| Crystal | Space group | Method | Result | experimental value |
|---|---|---|---|---|
| Zn2GeCl3F3 | Pna21 | HSE06 hybrid DFT | calculated Eg^dir 5.53 eV; calculated density 2.73 g/cc | - |
| Cs2NaPd3IrTe6 | R-3m | HSE06 hybrid DFT | calculated Eg^dir 1.22 eV | - |
| AsCl5 | Pmmn | HSE06 hybrid DFT | calculated Eg^dir 2.39 eV | - |
| CaPb4Se5 | P4/nmm | HSE06 hybrid DFT | calculated Eg^dir 1.00 eV | - |
| chalcopyrite ZnGeN2 | - | HSE06 hybrid DFT | calculated Eg^dir 2.96 eV; calculated band gap including spin-orbit coupling 2.96 eV | ZnGeN2 (Pna21): band gap 3.3 eV (approximate value), band gap 3.4 eV (photoluminescence) |
| LiIn2AsSe2 | I-4m2 | HSE06 hybrid DFT | calculated Eg^dir 1.42 eV | - |
| BeGa2S4 | I-4 | HSE06 hybrid DFT | calculated Eg^dir 3.90 eV | - |
| Be2Al2O5 | Cm | r2SCAN meta-GGA | calculated Eg^dir 5.86 eV | - |
| Al2Ge2S7 | Imm2 | HSE06 hybrid DFT | calculated Eg^dir 2.55 eV; calculated band gap including spin-orbit coupling 2.51 eV | - |
| Sr2GeI2 | C2/m | r2SCAN meta-GGA | calculated Eg^dir 0.23 eV | - |
| ZnAl2SnN4 | I-4 | r²SCANh | calculated Eg^dir 2.97 eV; calculated density 5.20 g/cc; energy relative to competing phases 15 meV/atom | - |
| ordered CaSn0.5Si0.5O2I0.5Br0.5 | P-1 | HSE06 hybrid DFT | calculated Eg^dir 4.47 eV; calculated band gap including spin-orbit coupling 4.22 eV | - |
| MgNi3O6 | Cmmm | HSE06 hybrid DFT | calculated Eg^dir 1.10 eV | - |
| TiBr2 | P63/mmc | HSE06+D3 | calculated Eg^dir 1.75 eV; calculated density 4.83 g/cc; energy relative to competing phases 88 meV/atom | TiBr2 (CdI2 type, P-3m1): density 4.66 g/cm³ (X-ray diffraction) |
| SbPO4 | P21/m | HSE06 hybrid DFT | calculated Eg^dir 5.82 eV | - |
| Y2O2S | Immm | HSE06 hybrid DFT | calculated Eg^dir 4.51 eV; calculated density 4.18 g/cc; energy relative to competing phases 64 meV/atom | Y2O2S (trigonal, P-3m1): density 4.86 g/cm³ (293 K) |
| Ga2SbAs | Pmn21 | HSE06 hybrid DFT | calculated Eg^dir 0.55 eV | GaAs0.5Sb0.5 (alloy, F-43m): band gap 0.81 eV |
| ordered Tl2Cd0.75Zn2.25Te4 | P2 | HSE06 hybrid DFT | calculated Eg^dir 1.30 eV | - |
| Lu2O3 | Amm2 | PBE0 | calculated Eg^dir 5.29 eV; calculated density 8.10 g/cc; energy relative to competing phases 130 meV/atom | Lu2O3 (Ia-3): density 9.4 g/cm³ (powder); Lu2O3 (cubic, Ia-3): band gap 5.8 eV |
| ordered Ga0.5Al0.5N | P3m1 | B3LYP | calculated Eg^dir 4.53 eV; calculated band gap including spin-orbit coupling 4.52 eV; calculated density 4.66 g/cc; energy relative to competing phases 9 meV/atom | - |
| YAlTeO6 | P312 | HSE06 hybrid DFT | calculated Eg^dir 5.78 eV; calculated band gap including spin-orbit coupling 5.50 eV | - |
| CaV4O11 | C2/m | HSE06 hybrid DFT | calculated Eg^dir 3.71 eV | - |
| Ca6CuSn2N | Fm-3m | HSE06 hybrid DFT | calculated Eg^dir 0.89 eV | - |
| Cu2Mg2Hg3CdGa2Te10 | C2 | HSE06 hybrid DFT | calculated Eg^dir 1.16 eV | - |